Simulation summary

Within r2SCAN, trigonal NbVSi (P3m1) is found to have a crystal density of 5.946 g/cm³, a mean NN distance of 2.449 Å, an a-axis lattice constant of 3.282 Å, a unit-cell parameter c of 5.149 Å and a Si-site bond length averaged over the 6 nearest neighbours of 2.473 Å.
Measurements on unstrained Li3Sb (β, Fm-3m) find a density of 3.29 g/cm³. Li3Sb (Fm-3m) (-1.6% biaxial strain in the (001) plane) was studied in r2SCAN, where its crystal density equals 3.448 g/cm³, its mean NN distance equals 2.815 Å, its minimum distance from Sb to its nearest neighbors equals 2.815 Å, its maximum distance from Sb to its first-shell neighbors equals 2.815 Å and its out-of-plane strain normal to (001) equals 1.784 %.
tetragonal NbIrCo2 (P4/mmm) was studied in PBEsol, where its crystal density equals 13.22 g/cm³, its mean NN distance equals 2.609 Å, its a-axis lattice constant equals 3.716 Å, its unit-cell parameter c equals 3.664 Å and its Nb-site bond length averaged over the 12 nearest neighbours equals 2.615 Å.
rhombohedral KICl2 (R-3m) was studied in r2SCAN, where its crystal density equals 3.041 g/cm³, its mean NN distance equals 2.781 Å, its a-axis lattice constant equals 5.940 Å, its unit-cell parameter c equals 12.70 Å and its K-site bond length averaged over the 8 nearest neighbours equals 3.542 Å.
trigonal ordered Sc0.5Al0.5N (P3m1) was studied in PBEsol, where its crystal density equals 3.383 g/cm³, its mean NN distance equals 1.940 Å, its a-axis lattice constant equals 3.327 Å, its unit-cell parameter c equals 5.118 Å and its Al-site bond length averaged over the 4 nearest neighbours equals 1.955 Å.
tetragonal HfCo2Si2 (I4/mmm) was studied in PBEsol, where its crystal density equals 9.035 g/cm³, its mean NN distance equals 2.342 Å, its a-axis lattice constant equals 3.689 Å, its unit-cell parameter c equals 9.522 Å and its Co-site bond length averaged over the 4 nearest neighbours equals 2.214 Å.
NaNCSe (R3m) was studied in PBEsol, where its crystal density equals 2.462 g/cm³, its mean NN distance equals 1.691 Å, its a-axis lattice constant equals 4.207 Å, its unit-cell parameter c equals 16.90 Å and its avg. 1NN shell distance (Se site) equals 1.765 Å.
Experiment gives unstrained Sn (α (gray tin, diamond cubic), Fd-3m) a density of 5.77 g/cm³. diamond cubic Sn (+2.25% (110) biaxial strain) was studied in r2SCAN, where its crystal density equals 5.396 g/cm³, its mean NN distance equals 2.863 Å, its minimum distance from Sn to its nearest neighbors equals 2.863 Å, its maximum distance from Sn to its first-shell neighbors equals 2.886 Å and its out-of-plane strain normal to (110) equals -1.344 %.
Experimentally, CuZn (zhanghengite, Pm-3m) has a density of 8.32 g/cm³ (calculated from X-ray cell). Within r2SCAN, cubic CuZn (Fd-3m) is found to have a crystal density of 8.545 g/cm³, a mean NN distance of 2.534 Å, an a-axis lattice constant of 5.852 Å and a Cu-site bond length averaged over the 8 nearest neighbours of 2.534 Å.
Measurements on unstrained AlP (cubic, F-43m) find a density of 2.4 g/cm³ (300 K). Within PBEsol, zinc-blende AlP (+1% (001) biaxial strain) is found to have a crystal density of 2.329 g/cm³, a mean NN distance of 2.377 Å, a minimum distance from P to its nearest neighbors of 2.377 Å, a maximum distance from P to its first-shell neighbors of 2.377 Å and an out-of-plane strain normal to (001) of -1.051 %.
In experiments on unstrained SrF2 (Fm-3m), the density is 4.24 g/cm³ (293 K). strontiofluorite (SrF2) (-0.75% (110) biaxial strain) was studied in PBEsol, where its crystal density equals 4.386 g/cm³, its mean NN distance equals 2.483 Å, its minimum distance from Sr to its nearest neighbors equals 2.483 Å, its maximum distance from Sr to its first-shell neighbors equals 2.498 Å and its out-of-plane strain normal to (110) equals 0.657 %.
Within PBEsol, cubic YLu3Pt4Sb4 (P-43m) is found to have a crystal density of 11.52 g/cm³, a mean NN distance of 2.794 Å, an a-axis lattice constant of 6.473 Å, an average distance d_avg from Y to the 4 nearest atoms of 2.828 Å and an average distance d_avg from Lu to the 4 nearest atoms of 2.794 Å.
Within PBEsol, K4Br3Cl (Pm-3m) is found to have a crystal density of 2.623 g/cm³, a mean NN distance of 3.244 Å, an a-axis lattice constant of 6.488 Å, an average distance d_avg from Cl to the 6 nearest atoms of 3.244 Å and an average distance d_avg from Br to the 6 nearest atoms of 3.244 Å.
Within PBEsol, tetragonal Ta2IrCu (I4/mmm) is found to have a crystal density of 17.01 g/cm³, a mean NN distance of 2.767 Å, an a-axis lattice constant of 3.913 Å, a unit-cell parameter c of 7.874 Å and an Ir-site bond length averaged over the 12 nearest neighbours of 2.773 Å.
Within r2SCAN, cubic Cu3AgBr4 (Pm-3m) is found to have a crystal density of 6.214 g/cm³, a mean NN distance of 2.743 Å, an a-axis lattice constant of 5.487 Å, an average distance d_avg from Ag to the 6 nearest atoms of 2.743 Å and an average distance d_avg from Cu to the 6 nearest atoms of 2.743 Å.
cubic Sr3Ag (Pm-3m) was studied in PBEsol, where its crystal density equals 4.044 g/cm³, its mean NN distance equals 3.776 Å, its a-axis lattice constant equals 5.340 Å, its average distance d_avg from Sr to the 12 nearest atoms equals 3.776 Å and its average distance d_avg from Ag to the 12 nearest atoms equals 3.776 Å.